## Sc4NbGa3 (space group I4/mcm)
DFT (r2SCAN) results
Sc 3d contribution to N(EF) in states per eV per Sc atom: 0.47
Nb 4d contribution to N(EF) in states per eV per Nb atom: 0.70
Ga 4s contribution to N(EF) in states per eV per Ga atom: 0.014
Ga 4p contribution to N(EF) in states per eV per Ga atom: 0.14

## V3MnIr6 (space group P21/m)
DFT (r2SCAN) results
V 3d contribution to N(EF) in states per eV per V atom: 0.78
Mn 3d contribution to N(EF) in states per eV per Mn atom: 0.43
Ir 5d contribution to N(EF) in states per eV per Ir atom: 0.36

## Hf2VPt9 (space group P4/mmm)
DFT (r2SCAN) results
Hf 5d contribution to N(EF) in states per eV per Hf atom: 0.099
V 3d contribution to N(EF) in states per eV per V atom: 0.83
Pt 5d contribution to N(EF) in states per eV per Pt atom: 0.33

## Ca₅Ag₅Zn₂ (space group C2/m, monoclinic)
DFT (r2SCAN) results
Ca 3d contribution to N(EF) in states per eV per Ca atom: 0.51
Ag 4d contribution to N(EF) in states per eV per Ag atom: 0.029
Zn 3d contribution to N(EF) in states per eV per Zn atom: 0.005

## Zr₂SiAs₃ (space group P4̄m2, tetragonal)
DFT (r2SCAN) results
Zr 4d contribution to N(EF) in states per eV per Zr atom: 0.30
Si 3p contribution to N(EF) in states per eV per Si atom: 0.15
As 4s contribution to N(EF) in states per eV per As atom: 0.019
As 4p contribution to N(EF) in states per eV per As atom: 0.22

## L12 Mn3Rh (space group Pm-3m)
DFT (r2SCAN) results
Mn 3d contribution to N(EF) in states per eV per Mn atom: 0.31
Rh 4d contribution to N(EF) in states per eV per Rh atom: 0.18

## Sr2Pd (space group C2/m)
r2SCAN+rVV10 results
Sr 4d contribution to N(EF) in states per eV per Sr atom: 0.49
Pd 4d contribution to N(EF) in states per eV per Pd atom: 0.075

## Ca₂Nb₃Ge₄ (space group P2₁/c, monoclinic)
DFT (r2SCAN) results
Ca 3d contribution to N(EF) in states per eV per Ca atom: 0.36
Nb 4d contribution to N(EF) in states per eV per Nb atom: 1.11
Ge 4s contribution to N(EF) in states per eV per Ge atom: 0.015
Ge 4p contribution to N(EF) in states per eV per Ge atom: 0.17

## Sc₆AgGa₃ (space group P2₁/m, monoclinic)
DFT (r2SCAN) results
Sc 3d contribution to N(EF) in states per eV per Sc atom: 0.92
Ag 4d contribution to N(EF) in states per eV per Ag atom: 0.088
Ga 4s contribution to N(EF) in states per eV per Ga atom: 0.017
Ga 4p contribution to N(EF) in states per eV per Ga atom: 0.25

## CmAg₅ (space group F4̄3m, cubic)
DFT (r2SCAN) results
Cm 6d partial density of states at the Fermi level per eV per Cm atom: 1.18
Cm 5f partial density of states at the Fermi level per eV per Cm atom: 0.17
Ag 4d contribution to N(EF) in states per eV per Ag atom: 0.059

## Zr6NiAl2 (space group P-62m)
DFT (r2SCAN) results
Zr 4d contribution to N(EF) in states per eV per Zr atom: 1.20
Ni 3d contribution to N(EF) in states per eV per Ni atom: 0.35
Al 3p contribution to N(EF) in states per eV per Al atom: 0.43

## Ti₃Ta₂Nb₂ (space group C2/m, monoclinic)
DFT (r2SCAN) results
Ti 3d contribution to N(EF) in states per eV per Ti atom: 1.57
Ta 5d contribution to N(EF) in states per eV per Ta atom: 1.15
Nb 4d contribution to N(EF) in states per eV per Nb atom: 1.10

## Ba6Pt3Ag (space group P21/m)
DFT (r2SCAN) results
Ba 5d contribution to N(EF) in states per eV per Ba atom: 0.67
Pt 5d contribution to N(EF) in states per eV per Pt atom: 0.055
Ag 4d contribution to N(EF) in states per eV per Ag atom: 0.019

## Ca₃IrIn₃Sn₂ (space group P6̄2m, hexagonal)
DFT (r2SCAN) results
Ca 3d contribution to N(EF) in states per eV per Ca atom: 0.49
Ir 5d contribution to N(EF) in states per eV per Ir atom: 0.67
In 5s contribution to N(EF) in states per eV per In atom: 0.081
In 5p contribution to N(EF) in states per eV per In atom: 0.63
Sn 5s contribution to N(EF) in states per eV per Sn atom: 0.021
Sn 5p contribution to N(EF) in states per eV per Sn atom: 0.67

## CoBe₂ (space group Cmcm, orthorhombic)
DFT (r2SCAN) results
Co 3d contribution to N(EF) in states per eV per Co atom: 0.60

## MoRh2Ir (space group Ama2)
DFT (r2SCAN) results
Mo 4d contribution to N(EF) in states per eV per Mo atom: 0.70
Rh 4d contribution to N(EF) in states per eV per Rh atom: 0.73
Ir 5d contribution to N(EF) in states per eV per Ir atom: 0.58

## CoAuSe₂ (space group P2₁/m, monoclinic)
DFT (r2SCAN) results
Co 3d contribution to N(EF) in states per eV per Co atom: 0.066
Au 5d contribution to N(EF) in states per eV per Au atom: 0.010
Se 4p contribution to N(EF) in states per eV per Se atom: 0.044

## Cu3Si (space group Pm-3n)
DFT (r2SCAN) results
Cu 3d contribution to N(EF) in states per eV per Cu atom: 0.15
Si 3p contribution to N(EF) in states per eV per Si atom: 0.69

## Rh₂Bi₃ (space group P6₃/mmc, hexagonal)
DFT (r2SCAN) results
Rh 4d contribution to N(EF) in states per eV per Rh atom: 0.61
Bi 6s contribution to N(EF) in states per eV per Bi atom: 0.067
Bi 6p contribution to N(EF) in states per eV per Bi atom: 0.40

## Ce2ThSi6 (space group P6/mmm)
DFT (r2SCAN) results
Ce 5d contribution to N(EF) in states per eV per Ce atom: 0.36
Ce 4f contribution to N(EF) in states per eV per Ce atom: 1.50
Th 6d contribution to N(EF) in states per eV per Th atom: 0.35
Th 5f contribution to N(EF) in states per eV per Th atom: 0.32
Si 3p contribution to N(EF) in states per eV per Si atom: 0.17

## TiPd9Zn2 (space group P4/mmm)
DFT (r2SCAN) results
Ti 3d contribution to N(EF) in states per eV per Ti atom: 0.70
Pd 4d contribution to N(EF) in states per eV per Pd atom: 0.86
Zn 3d contribution to N(EF) in states per eV per Zn atom: 0.014

## HfNbAg2Ge4 (space group P4mm)
DFT (r2SCAN) results
Hf 5d contribution to N(EF) in states per eV per Hf atom: 0.36
Nb 4d contribution to N(EF) in states per eV per Nb atom: 0.46
Ag 4d contribution to N(EF) in states per eV per Ag atom: 0.036
Ge 4s contribution to N(EF) in states per eV per Ge atom: 0.026
Ge 4p contribution to N(EF) in states per eV per Ge atom: 0.19

## Sr2Ni3ZnAs4 (space group P-4m2)
DFT (r2SCAN) results
Sr 4d contribution to N(EF) in states per eV per Sr atom: 0.15
Ni 3d contribution to N(EF) in states per eV per Ni atom: 0.60
Zn 3d contribution to N(EF) in states per eV per Zn atom: 0.011
As 4s contribution to N(EF) in states per eV per As atom: 0.022
As 4p contribution to N(EF) in states per eV per As atom: 0.30

## Li₂Mg₂RuPdSn₂ (space group P4̄m2, tetragonal)
DFT (r2SCAN) results
Ru 4d contribution to N(EF) in states per eV per Ru atom: 1.39
Pd 4d contribution to N(EF) in states per eV per Pd atom: 0.17
Sn 5s contribution to N(EF) in states per eV per Sn atom: 0.047
Sn 5p contribution to N(EF) in states per eV per Sn atom: 0.62

## Sr₂TiRuO₆ (space group I4/m, tetragonal)
DFT (r2SCAN) results
Sr 4d contribution to N(EF) in states per eV per Sr atom: 0.022
Ti 3d contribution to N(EF) in states per eV per Ti atom: 0.17
Ru 4d contribution to N(EF) in states per eV per Ru atom: 1.23
O 2p contribution to N(EF) in states per eV per O atom: 0.086

## Sr2Ag6InGa (space group C2/m)
DFT (r2SCAN) results
Sr 4d contribution to N(EF) in states per eV per Sr atom: 0.39
Ag 4d contribution to N(EF) in states per eV per Ag atom: 0.036
In 5s contribution to N(EF) in states per eV per In atom: 0.041
In 5p contribution to N(EF) in states per eV per In atom: 0.61
Ga 4s contribution to N(EF) in states per eV per Ga atom: 0.048
Ga 4p contribution to N(EF) in states per eV per Ga atom: 0.57

## Y₆Al₇ (space group R3̄m, rhombohedral)
DFT (r2SCAN) results
Y 4d contribution to N(EF) in states per eV per Y atom: 0.86
Al 3p contribution to N(EF) in states per eV per Al atom: 0.27

## HfCr6Ge6 (space group Amm2)
DFT (r2SCAN) results
Hf 5d contribution to N(EF) in states per eV per Hf atom: 0.81
Cr 3d contribution to N(EF) in states per eV per Cr atom: 0.69
Ge 4s contribution to N(EF) in states per eV per Ge atom: 0.036
Ge 4p contribution to N(EF) in states per eV per Ge atom: 0.14

## Nb₅Mo₃ (space group P4/mmm, tetragonal)
DFT (r2SCAN) results
Nb 4d contribution to N(EF) in states per eV per Nb atom: 0.55
Mo 4d contribution to N(EF) in states per eV per Mo atom: 0.60

## Ag8Zn3Ga2 (space group C2/m)
DFT (r2SCAN) results
Ag 4d contribution to N(EF) in states per eV per Ag atom: 0.040
Zn 3d contribution to N(EF) in states per eV per Zn atom: 0.006
Ga 4s contribution to N(EF) in states per eV per Ga atom: 0.057
Ga 4p contribution to N(EF) in states per eV per Ga atom: 0.49

## LuZrGe₄ (space group Amm2, orthorhombic)
DFT (r2SCAN) results
Lu 5d contribution to N(EF) in states per eV per Lu atom: 0.37
Lu 4f contribution to N(EF) in states per eV per Lu atom: 0.004
Zr 4d contribution to N(EF) in states per eV per Zr atom: 0.41
Ge 4s contribution to N(EF) in states per eV per Ge atom: 0.017
Ge 4p contribution to N(EF) in states per eV per Ge atom: 0.18

## La₈PdAg₂ (space group C2/m, monoclinic)
DFT (r2SCAN) results
La 5d contribution to N(EF) in states per eV per La atom: 0.86
La 4f contribution to N(EF) in states per eV per La atom: 0.10
Pd 4d contribution to N(EF) in states per eV per Pd atom: 0.17
Ag 4d contribution to N(EF) in states per eV per Ag atom: 0.043